Ca₃Au₄Si₂ (C2/m, No. 12) / r2SCAN / plasma frequency 3.78 eV / rms Fermi velocity 5.51 ×10⁵ m/s / resistivity times mean free path 20.9 ×10⁻¹⁶ Ω m² / lowest plasma frequency 2.16 eV / highest plasma frequency 4.98 eV / resistivity times mean free path along best axis 12.4 ×10⁻¹⁶ Ω m²
Sr₃NF₃ (Pm3̄m, No. 221) / r2SCAN / elastic constant (C11) 142 GPa / elastic constant (C12) 25.9 GPa / elastic constant (C44) 33.7 GPa